Simulation summary

Q: What does LAK on r²SCAN geometries give for an O atom (bonded to 3 Ga; 2.49 Å from the defect) at an O vacancy holding one H (charge +1; as H on metal; the missing O was bonded to 1 In and 2 Ga; nearest metals Ga at 1.7 Å, In at 2.2 Å, Ga at 2.8 Å, Ga at 3.0 Å and Ga at 3.3 Å) in amorphous In-Ga oxide (In:Ga = 1:5) (remark: such values missed their lab check; a learned potential made the glass; includes a lasting rearrangement of the glass)?
A: The C_Q(¹⁷O) is 5.75 MHz.

Q: What does HSE06 give for Cl_{O} in cubic yttrium sesquioxide (charge 0, spin 1/2, about C1 symmetry, nucleus: Y with 5 O at 2.18 to 2.44 Å and 1 Cl at 2.64 Å, with the most spin) (remark: hardly checked against measurements for such a metal; the orbital term is left out, and may be large; the isotropic part lacks core polarization)?
A: The isotropic hyperfine constant a of yttrium-89 is -88.3 MHz and the ⁸⁹Y uniaxial hyperfine constant (A∥ − a_iso)/2 is -4.84 MHz.

Q: What does DD-PBE0 on HSE06 geometries give for W on Hf's site next to a vacancy of Zr in HfZrO4 (space group Pc) (polar orthorhombic phase, Hf and Zr in alternate (001) planes, charge -1, spin 1/2, about C1 symmetry, nucleus: Zr with 7 O at 2.00 to 2.29 Å, 2.13 Å from the atom with the most spin) (remark: this charge is never the stable one; the isotropic part lacks core polarization)?
A: The ⁹¹Zr anisotropic hyperfine coupling constant b (A∥ = a + 2b) is -1.26 MHz.

Q: What does rev-vdW-DF2 give for the band of the torsion of OH bonded to Hf (one mode per cell) at the reacting site before the step Hf-O-H* + ZnEt2 → Hf-O-ZnEt* + C2H6 (earlier: HfCl4 binds at O-H and loses Cl as HCl, then H2O replaces the grafted group's Cl with OH, releasing HCl (three times)) on α-cristobalite SiO2(101) with 4.9 single silanols per nm² (1.6 nm² cell) (remark: not checked against measurements; less sure, as it couples to atoms that were held)?
A: The infrared band strength per cell for out-of-plane polarisation is 17 km/mol.

Q: What does optB88-vdW//rev-vdW-DF2 give for the reaction 1/2 [Cu(Me-amd)]2(g) + 1/2 Al(CH3)3(g) → Cu(s) + 1/2 Al(Me-amd)(CH3)2(g) + 1/2 HMe-amd(g) + 1/4 C2H4(g) (HMe-amd: N,N'-dimethylacetamidine, Me-amd: N,N'-dimethylacetamidinate) (remark: this method missed its lab check, putting depositions too far uphill)?
A: The ΔE_elec of reaction is -1.06 eV, the reaction free energy ΔG(T = 200 °C, p_i = 1 bar for each gas) is -1.26 eV, the reaction free energy ΔG(T = 300 °C, p_i = 1 bar for each gas) is -1.30 eV and the reaction free energy ΔG(T = 400 °C, p_i = 1 bar for each gas) is -1.35 eV.

Q: What does ωB97M-V/SMD//B3LYP-D4 give for the wet-chemical oxidation of the Si-C bond in a SiOCH low-k dielectric (Si(OH)2F-CH3 cluster) by aqueous H2O2 (with 3 extra water molecules treated explicitly, 1 mol L⁻¹ etchant, oxidation via a multistep mechanism) (remark: this method missed its lab check)?
A: The ΔG(separated reactants → reactant complex) at 25 °C is 20.0 kJ mol⁻¹, the free energy of the adduct intermediate relative to the isolated reactants at 25 °C is 79.7 kJ mol⁻¹ and the Gibbs free energy of the product complex relative to the separated reactants at 25 °C is -313.9 kJ mol⁻¹.

Q: What does r²SCAN ΔSCF on r²SCAN+rVV10 geometries give for an F atom (bonded to S; F-S 1.54 Å) of intact adsorbed SF4 on pristine α-Al2O3(0001) (surface concentration Γ = 0.73 nm⁻²) (remark: its lab check passed, but had no case like this; partly dissociated, with a bond stretched by over 18%; at best metastable, as a reacted form is lower; less sure, as electrons probably drifted into a level that the hole pulls down)?
A: The F 1s core ionization energy (relative to the vacuum level of the surface with no adsorbate, calibrated using one experimental peak) is 693.86 eV.

Task: estimate the r²SCAN + a Boltzmann size-effect model result for CaAu2 (space group Imma) (J ⟂ [010] within the (100) surface plane, single crystal, Fuchs-Sondheimer-type diffuse surfaces with p = 0) (remark: not checked against measurements; its bulk resistivity comes from a calculation that missed its lab check).
Answer: thin-film resistivity at 295 K and 5 nm thickness 26.6 μΩ·cm, thin-film resistivity at 295 K and 10 nm thickness 20.1 μΩ·cm and thin-film resistivity at 295 K and 20 nm thickness 16.2 μΩ·cm

Q: What does LAK ΔSCF on r²SCAN geometries give for a Ga atom (with a share of the trapped electrons; neighbours O at 1.88, 1.90 and 1.94 Å; nearest metal Ga at 2.55 Å; 1.68 Å from the defect) at an O vacancy (charge 0; the missing O was bonded to 2 In and 2 Ga; nearest metals Ga at 1.6 Å, Ga at 1.7 Å, In at 2.6 Å, In at 2.8 Å and Ga at 3.4 Å) in a-In-Ga-O (cation ratio In:Ga = 2:1) (remark: not checked against measurements; a learned potential made the glass; includes a lasting rearrangement of the glass)?
A: The Ga 2p core-level binding energy shift relative to the Ga average in the defect-free film is 0.04 eV.

Q: What does PBEsol ΔSCF on r²SCAN+rVV10 geometries give for a Ge atom (bonded to 4 H) of intact adsorbed GeH4 on pristine (001) facet of m-HfO2 (surface concentration Γ = 0.95 nm⁻²) (remark: not checked against measurements; the surface is metastable, as it has a lower form; a 3p hole stands in for the 3d one; at best metastable, as a reacted form is lower)?
A: The Ge 3d5/2 CLS relative to Ge coordinated to 4 H in an isolated GeH4 molecule is -0.27 eV.

Task: estimate the rev-vdW-DF2 result for interstitial fluorine just below the ruthenium (10-10) surface (adsorbate density 10.1 F nm⁻² (7/cell), lowest-energy position of the weakest-bound atom for depths from 2.15 to 4.3 Å, remaining adsorbates on the surface).
Answer: maximum displacement d_max of any host atom in response to all F in the supercell 0.67 Å and elastic energy stored in the cell's host lattice by all its fluorine atoms 3.44 eV

Q: What does r2SCAN give for O in an interstitial site at the coincidence boundary between TiSi2(001) (C54 phase) and TiN(111) (N-terminated) (one solute atom per 1.38 nm², matched at 7:19 surface cells, rotated by 4.2°, TiN strained by -3.1% and -3.6%, with a the shortest axis and c the longest) (remark: this method missed its lab check; an idealized interface, with no sites tried inside the TiN; may depend strongly on the coverage; the fracture surfaces are metastable; the host has moments that may be an artifact; the conductor would break within itself first)?
A: The solute-induced change in the work of separation per solute atom in the Rice-Wang model, solute on the TiSi2 side after fracture (negative = embrittling) is -1.62 eV and the W_sep(segregated) − W_sep(clean) per unit area, solute on the TiSi2 fracture surface is -0.19 J/m^2.

Task: estimate the r²SCAN+rVV10 result for the reaction In-O + CH3OH → In-OCH3 + H-O of one molecule with one In-O bond in amorphous In2O3 (at one 2.12 Å bond picked for a low product, with the attacked In bonded to 6 O, and the leaving O to 4 In at angles of 94°, 94° and 115° to the bond) (remark: this method missed its lab check on reaction energies; a learned potential made the glass; other bonds change too; the search is unsure in glasses with a metal; the molecule splits at another bond first; the attacked bond doesn't fully break).
Answer: reaction energy ΔE referenced to the isolated molecule and the bare glass, negative if favorable 0.38 eV

Task: estimate the ωB97M-V//ωB97X-D3(BJ) result for the product-side complex along the gas-phase abstraction path from RuF5 + GeH3 to RuF4 + GeH3F (quintet) (remark: not checked against measurements).
Answer: ΔH(298 K) relative to separated reactants -364.3 kJ mol⁻¹

Q: What does RPBE//rev-vdW-DF2 give for CH3 adsorbed on Si-terminated NiSi2(111) precovered with 9.5 Cl per nm² (1.15 nm² cell) (remark: the same calculation in rev-vdW-DF2 missed its lab check on clean surfaces; the surface itself rearranges; the layer rearranges into a higher form than its reference, and a lower one may exist)?
A: The surface binding energy of the adsorbate, E_b (negative if bound) is -0.81 eV and the weakening of adsorption relative to the clean surface (positive if weaker) is 1.47 eV.

Task: estimate the HSE06 result for the (Bi_{Si}–V_{Si}) defect complex in elemental silicon-I (charge 0, spin 1/2, about Cs symmetry, nucleus: Bi with 3 Si at 2.71 Å, part of the defect, 3.35 Å from the atom with the most spin) (remark: the ground state is unsure; may be spin-contaminated; the isotropic part lacks core polarization).
Answer: ²⁰⁹Bi hyperfine coupling, principal component smallest in absolute value 1777 MHz, intermediate-magnitude principal value of the ²⁰⁹Bi hyperfine tensor 1796 MHz and bismuth-209 hyperfine principal value, largest by magnitude 1989 MHz

Q: What does r²SCAN+rVV10 with PBEsol's Born charges and ε∞ give for perovskite SrZrO3 with 1 Y and 1 Nb both substituting for Zr per 8 formula units (most stable ordering found, relaxed to zero stress, space group P-1, pc axes ordered a ≤ b ≤ c, single domain at 0 K, clamped lattice) (remark: not checked against measurements)?
A: The large-signal ε_r (E ∥ a, ±1 MV/cm) is 56.6, the field-induced polarization along a at 1 MV/cm is 4.93 μC/cm² and the capacitive energy density at an a-axis electric field of 1 MV/cm is 2.36 J/cm³.

Q: What does r²SCAN+rVV10 give for the band of the antisymmetric N-H stretch of NH2 bonded to Si (one mode per cell) at the reacting site after the step N-H* + HfCl4 → N-HfCl3* + HCl on β-Si3N4(0001) surface terminated with 6.0 NH2 and 6.0 NH per nm² (cell area 1.5 nm²) (remark: the product may have lower forms)?
A: The d_avg of the bonds involved in the stretching mode is 1.008 Å and the longitudinal Cartesian force constant between the bonded atoms is 43.1 eV/Å².

Task: estimate the r²SCAN+rVV10 result for a shorted capacitor of wurtzite ZnO (0001) between Hf(0001) electrodes (8 cation planes thick, hcp Hf strained to fit the film, single domain) (remark: not checked against measurements; an interface reacted; sensitive to the k-mesh; a band edge is near the Fermi level in r2SCAN+rVV10, so carriers may spill into the film).
Answer: internal electric field along the film normal (positive along the polarization) 1.2 MV/cm

Task: estimate the r2SCAN result for S_{O} in normal spinel magnesium aluminium oxide.
Answer: no. of unpaired e⁻ (charge +4) 0.0, no. of unpaired e⁻ (charge +2) 0.0, no. of unpaired e⁻ (charge +1) 1, no. of unpaired e⁻ (charge 0) 0.0 and m_loc(S), q = +1, PAW-sphere projection 0.42 μ_B

Q: What does r²SCAN+rVV10 give for the reaction Zr(NMe2)* + 3 F* → Zr vacancy + ZrF3(NMe2)(g) at a top Zr atom (originally bonded to 6 F) on amorphous-phase ZrF4 (1.39 nm² surface cell) (remark: not checked against measurements; one site of one small amorphous model)?
A: The E_des of the etch product is 3.36 eV.

Task: estimate the r²SCAN+rVV10 result for the band of the bend of CH bonded to two C and Co (the 6th highest in wavenumber of 6 such; 4 modes per cell) at the reacting site after the step CoCp(CO)2 → Co(C5H5)(CO)* + CO* on bare Ir(111) (1.0 nm² cell) (remark: such values missed their lab check in r2SCAN+rVV10; the product may have lower forms).
Answer: harmonic wavenumber of the lowest mode in the band 833 1/cm and highest harmonic frequency in the band 879 1/cm

Q: What does HISS give for the H interstitial near the amorphous Al2O3/bixbyite In2O3(001) interface (depth of 1.2 Å in amorphous Al2O3 from interface 1, 1 O neighbor(s) in charge state +1, 2 In neighbor(s) in charge state -1) (remark: one site in one model; its depth differs with its charge; the same calculation in HSE06 missed its lab check)?
A: The effective correlation energy U for defect charge q = 0 is -4.19 eV.

Q: What does r²SCAN+rVV10 give for one In atom on free-standing graphene with a single C vacancy under 4% biaxial tensile strain (transition state for permeation through the layer)?
A: The perpendicular distance from the mid-plane of the sheet is 0.01 Å, the net atomic charge of In from Bader analysis is 1.24 e, the atomic moment of indium by Hirshfeld analysis is 0.07 μ_B, the net spin moment is 1 μ_B, the minimum In–C separation is 1.91 Å and the energy cost of deforming the sheet is 1.77 eV.

Task: estimate the LAK on r²SCAN geometries result for a Ga atom (bonded to 4 O; 3.72 Å from the defect) at interstitial H (charge +1; as a hydroxyl; nearest metals Ga at 2.2 Å, Ga at 2.4 Å, Ga at 2.6 Å, Ga at 3.1 Å and Zn at 3.3 Å) in a-Ga-Zn-O (cation ratio Ga:Zn = 2:1) (remark: such values missed their lab check; a learned potential made the glass).
Answer: C_Q(⁷¹Ga) 24.4 MHz

Q: What does LAK on r²SCAN geometries give for a Zn atom (bonded to 4 O at 1.92 to 2.00 Å) (the lower in coupling of 2 such) in a-In-Zn-O (cation ratio In:Zn = 1:2) (non-defective cell, melt-quench realization 3) (remark: such values missed their lab check; a learned potential made the glass)?
A: The ⁶⁷Zn quadrupolar coupling constant C_Q is -20.0 MHz.

Q: What does r2SCAN give for an O atom (bonded to 4 Zn; 2.91 Å from the defect) at an O vacancy holding one H (charge +1; as H on metal; the missing O was bonded to 2 In and 2 Zn; nearest metals Zn at 2.0 Å, In at 2.2 Å, Zn at 2.3 Å, In at 2.4 Å and In at 2.8 Å) in a-In-Zn-O (cation ratio In:Zn = 1:5) (remark: not checked against measurements; a learned potential made the glass; without the cell's charged background, about 0.2 eV higher per unit of positive charge; with the core hole its sign may differ)?
A: The ΔE_B(O 1s, initial state) with respect to the pristine-film O average is -0.31 eV and the initial-state O 1s core-level binding energy shift relative to the same atom in the defect-free structure is 0.06 eV.

Task: estimate the r²SCAN+rVV10 + SOC result for an adatom of N on free-standing monolayer 1T-SnSe2 (remark: depends on the cell's size; the same atoms are lower as another defect; such values missed their lab check).
Answer: acceptor level (0/-) above E_v 1.03 eV, acceptor level (0/-) below E_c 0.05 eV and Fermi-level position of the 0/-1 charge-state transition, with the vacuum level as zero -5.26 eV

Q: What does RPBE//r²SCAN+rVV10 give for the reaction NH3 → NH2* + H* (dissociative adsorption) on bare GaN(10-10) (0.99 nm² cell) (remark: r2SCAN+rVV10 missed its lab check on barriers)?
A: The energy barrier measured from the adsorbed state is 0.20 eV, the transition-state energy relative to the separated reactants is -0.82 eV and the activation energy of the reverse reaction is 0.26 eV.

Task: estimate the HSE06 ΔSCF on r²SCAN+rVV10 geometries result for a C atom (bonded to 3 H and O; one of 4 alike) of intact adsorbed Hf(OMe)4 on amorphous Si2N2O (NH2: 1.7 nm⁻², OH: 3.4 nm⁻², NH: 3.4 nm⁻²) (surface concentration Γ = 0.85 nm⁻²) (remark: its lab check passed, but had no case like this; one small patch, and a learned potential made the glass; the surface is metastable, as it has a lower form).
Answer: C 1s core ionization energy (relative to the vacuum level of the surface with no adsorbate, calibrated using one experimental peak) 291.23 eV

Q: What does r²SCAN+rVV10 give for the band of the skeletal bend at C bonded to three C and N (mixed with the rock of CH3 bonded to C; the highest in wavenumber of 3 such; one mode per cell) at the reacting site before the step O-SiH2(NHtBu)* + H2O → O-SiH2(OH)* + tBuNH2 (earlier: SiH2(NHtBu)2 binds at O-H and loses NHtBu as tBuNH2) on OH-terminated amorphous InGaZnO4 (6.9 OH nm⁻²) (cell area 1.2 nm²) (remark: one small patch, and a learned potential made the glass)?
A: The share of the assigned vibration in the band is 38 %.

Task: estimate the HSE06 result for the (Sc_{Mg}–Ti_{Mg}) defect complex in periclase (magnesium monoxide) (charge 0, spin 3/2, about C2v symmetry, nucleus: O with 4 Mg at 2.01 to 2.14 Å, 1 Sc at 2.12 Å and 1 Ti at 2.17 Å, 2.17 Å from the atom with the most spin, mean of 2 alike).
Answer: ¹⁷O HFC principal value A_ii (lowest in magnitude) -1.29 MHz, intermediate-magnitude principal value of the ¹⁷O hyperfine tensor 1.56 MHz, largest-magnitude principal value of the ¹⁷O hyperfine tensor 5.32 MHz and core-polarization contribution to the ¹⁷O isotropic hyperfine coupling constant 0.88 MHz